Calculated properties

1. trigonal Br6 K1 Sr1 U1 (P-31c): r2SCAN+U E_above_hull 30 meV per atom, mass per unit volume 3.88 g cm⁻³
2. orthorhombic S5 Sm2 Zr1 (Pnma): r2SCAN formation energy -2.21 eV/atom
3. YInTe3 (Ama2): HSE06 theoretical smallest valence-to-conduction band separation at the same k-point 1.58 eV, theoretical band gap in the presence of spin-orbit coupling 1.19 eV, theoretical E_g^dir (with SOC) 1.28 eV
4. monoclinic Fe1 Mg1 Y3 (C2/m): r2SCAN plasma energy 1.70 eV, root mean square (RMS) electron velocity on the Fermi surface 1.91 ×10⁵ m/s, product of electrical resistivity ρ and carrier mean free path λ 36.5 ×10⁻¹⁶ Ω m², minimum plasma energy ħω_p 1.53 eV, largest principal plasma frequency 1.85 eV, product of resistivity and electron mean free path along the most favourable axis 31.2 ×10⁻¹⁶ Ω m²
5. monoclinic Mg1 Pt2 (C2/m): r2SCAN average Bader volume per Mg atom 5.1 Å3, average Bader volume per Pt atom 20.5 Å3
6. orthorhombic Mo3 Pt1 Ta4 (Pmmm): r2SCAN volume per atom 16.6 Å³/atom
7. tetragonal Ba1 F5 I1 Pb2 (P4/nmm): r2SCAN mean Bader charge on barium atoms 1.75 e, mean Bader charge on lead atoms 1.48 e, mean Bader charge on iodine atoms -0.67 e, mean Bader charge on fluorine atoms -0.81 e
8. tetragonal Co2 Y2 Zn1 (P4/mbm): r2SCAN mean Bader charge on yttrium atoms 1.50 e, mean Bader charge on cobalt atoms -1.12 e, mean Bader charge on zinc atoms -0.76 e
9. hexagonal C1 Ge1 Pu3 (P63/mmc): r2SCAN saturation magnetisation μ_0M_s 1.76 T, DOS spin polarization at E_F 100 %
10. triclinic F6 Ir1 Sr1 (P-1): HSE06 magnitude of the largest Ir magnetic moment within atomic spheres 0.54 Bohr magnetons
11. NiGaS2 (P-4m2): r2SCAN saturation magnetisation μ_0M_s 0.16 T, DOS spin polarization at E_F -100 %
12. tetragonal C1 Sc5 Se4 (I4/mmm): r2SCAN Sc 3d projected DOS at the Fermi level (states/eV per Sc atom) 0.68, C 2p projected DOS at the Fermi level (states/eV per C atom) 0.058, Se 4p projected DOS at the Fermi level (states/eV per Se atom) 0.052
13. triclinic C7H11NO4S (P-1): r2SCAN+rVV10 electron effective mass 7.40 m₀
14. K2CaAtO6 (Fm-3m): r2SCAN minimum At–O interatomic distance 1.98 Å, minimum Ca–O interatomic distance 2.29 Å, minimum K–O interatomic distance 3.02 Å
15. tetragonal Ba4 Br1 Sb1 Se2 (I4/mmm): r2SCAN+rVV10 shifted to the HSE06 gap n_o(589 nm) 2.56, real part of the refractive index for E ∥ c at 589 nm 2.50
16. monoclinic Ba1 In1 Nd1 O4 (P21/c): r2SCAN In 5p orbital occupancy per atom 0.8, occupied In 5p band center relative to the valence band maximum -2.74 eV, O 2p orbital occupancy per atom 5.0, occupied O 2p band center relative to the valence band maximum -1.44 eV